Calculations on Se substituting for O (next to 2 Ca and 2 Sn) in CaSnO3 in Pnma (1 in 24) with DFT-PBEsol yield a ΔE_sub of 4.69 eV.
Calculations on Sc₃Ru₂Cu in P4/mmm, tetragonal with DFT-r2SCAN yield a DOS near EF (about ±0.4 eV) of 0.509 states/eV per atom.
With DFT-r2SCAN, we obtain for CaAuGa in Imm2, orthorhombic an a-axis length of 4.520 Å, a b-axis length of 7.379 Å, a c lattice constant of 7.696 Å, a ρ of 7.937 g/cm³, an avg. NN distance rNN of 2.782 Å and a shortest interatomic distance of 2.625 Å.
With r2SCAN+D3(BJ)-ATM, we obtain for phosphorus replacing sulfur (next to 2 Ac, 3 Na and 1 Y) in Na₂AcYS₄ in P2/m, monoclinic (1 in 16) a total spin moment ms of the cell of 1 μ_B.
Calculations on the (101) surface of Rh4Pt5Zn in P4/mmm (8.1 Å film) with DFT-PBEsol yield a surface energy per unit area of 2.39 J m⁻².
With r2SCAN+D3(BJ), we obtain for ZnSb₂ in P4₃2₁2, tetragonal a calculated electronic band gap of 1.03 eV.
Calculations on SrCaAg(010) surface in C2/m, monoclinic (8.7 Å film) with DFT-PBEsol yield a surface energy per unit area of 0.60 J m⁻².
With DFT (LDA), we obtain for TaNb4Cu4Si4 in I4/m a DOS near EF (about ±0.4 eV) of 0.331 states/eV per atom.
With DFT-HSE06, we obtain for Be substituting for Mg in MgGeAs2 in I-42d (1 in 10) a calculated max. energy gap near EF of 1.534 eV and a calculated HOMO-LUMO gap of 1.534 eV.
With DFT (LDA), we obtain for KTlSe2 in I4/mcm an atomic volume of 27.1 A^3/atom.
With SevenNet-0 (machine-learned potential), we obtain for Mo4Ni3 in P6/mmm a ΔHf of -0.15 eV per atom.
Calculations on Cs₄IrS₂O₂ in P1̄, triclinic with DFT-r2SCAN (remark: doubtful: the cell and its end members may not have kept one structure) yield a formation energy referenced to the C2/m phases of Cs₄IrO₄ and Cs₄IrS₄ of -1.274 meV atom⁻¹.
With revM11, we obtain for ordered Ag₂Cd₀.₅Hg₀.₅SiSeTe₃ in Cm, monoclinic a calculated electronic band gap of 4.91 eV.
Calculations on rhombohedral BiFeO₃ with DFT (LDA) yield a calculated max. energy gap near EF of 0.999 eV and a calculated HOMO-LUMO gap of 0.999 eV.
Calculations on the neutral vanadium vacancy in VAu in P4/nmm, tetragonal (32-atom cell, V-rich) with DFT-r2SCAN yield an E_f of 1.32 eV.
With DFT-HSE06, we obtain for the neutral niobium vacancy (site 1 of 5) in ordered Ta₀.₁₂₅Nb₀.₈₇₅As₀.₁₂₅P₀.₈₇₅ in P2, monoclinic (32-atom cell) a DOS near EF (about ±0.4 eV) of 0.301 states/eV per atom.
Calculations on TiPt₄(100) surface in Imma, orthorhombic (7.9 Å film) with DFT-r2SCAN yield a surface energy per unit area of 2.24 J m⁻².
Calculations on a neutral Pt-on-Y antisite in YRhPt2 in P4/mmm (32-atom cell) with DFT-PBEsol yield a DOS near EF (about ±0.4 eV) of 0.882 states/eV per atom.
With DFT-HSE06, we obtain for Na₂HOBr(010) surface in P2₁/m, monoclinic (7.4 Å film) a valence band maximum below the vacuum level of 6.85 eV.
With r2SCAN+SOC, we obtain for Ti₃Ru(010) surface in Immm, orthorhombic (13.3 Å film) a work function φ of 4.50 eV.
With BEEF-vdW, we obtain for Ge₅C₃ in I4̄2m, tetragonal a transverse acoustic velocity vT in polycrystalline form of 4.247 km/s and a θD from the mean sound velocity of 566.4 K.
Calculations on neutral antisite scandium on the tin sublattice (site 2 of 2) in ScAgSn₂Se₄ in P2/m, monoclinic (32-atom cell, from the pure elements) with DFT-PBEsol yield an E_f of -2.48 eV.
With HISS, we obtain for Sc₅Fe in P1̄, triclinic a calculated electronic band gap of 0.00 eV.
Calculations on a neutral Sn vacancy (4-fold site) in Sr2Rh4Sn3Sb in P-4m2 (30-atom cell) with DFT-PBEsol yield a DOS near EF (about ±0.4 eV) of 0.585 states/eV per atom.
Calculations on YWN₃ in C2/c, monoclinic with DFT-HSE06 yield an average bond length from Y to its 6 closest atoms of 2.394 Å.
With DFT-r2SCAN, we obtain for neutral antisite hafnium on the manganese sublattice in HfNbMnCo in F4̄3m, cubic (32-atom cell, from the pure elements) (remark: doubtful: it includes the strain energy of another functional's geometry) an E_f of 2.54 eV.
With r2SCAN+D3(BJ), we obtain for the neutral bromine vacancy (next to 2 Ca and 1 Hg) in Ca₂HgBr₆ in C2/m, monoclinic (27-atom cell, from the pure elements) an E_f of 2.94 eV.
Calculations on Cs₂H₂SSe in P1̄, triclinic with PBE0 yield a median optical transition energy of 9.681 eV.
Calculations on orthorhombic GdScO₃ with HLE17 yield a largest on-site spin moment of 6.650 μ_B.
Calculations on La₆ZnBi₂ in P6̄2m, hexagonal with PET-OMat-S (machine-learned potential) (remark: without LO-TO splitting) yield a highest-frequency Γ mode without LO–TO splitting of 167 1/cm.
Calculations on tantalum replacing niobium (8-fold site) in MgTiNb₂O₈ in C2, monoclinic (1 in 4) with PBE0 yield a calculated max. energy gap near EF of 5.094 eV and a calculated HOMO-LUMO gap of 5.094 eV.
Calculations on RbSrCl₃(001) surface in Pnma, orthorhombic (7.6 Å film) with SOGGA yield a valence band maximum below the vacuum level of 6.56 eV.